Simulation summary

We ran HISS on nitrogen on the oxygen site near the interface of a-Al₂O₃ on a-InGa₃Zn₂O₈ (0.7 Å from interface 1 in a-Al₂O₃, coordinated by 3 Al) (remark: one site in one model; includes a wider rearrangement of the stack; not converged with the cell's size; the same calculation in HSE06 missed its lab check) and found that its defect level (+1/0) above EV of a-InGa₃Zn₂O₈ is 2.48 eV.
We ran HISS on V_O near the a-HfO₂/a-InGa₃Zn₂O₈ interface (z = 2.0 Å into amorphous HfO₂, with z = 0 at interface 1) (remark: one site in one model; one charge is only metastable; includes a wider rearrangement of the stack; a lower structure may be missing; the same calculation in HSE06 missed its lab check) and found that its defect level (+2/+1) above EV of a-InGa₃Zn₂O₈ is 7.10 eV and its defect level (+2/0) above EV of a-InGa₃Zn₂O₈ is 5.95 eV.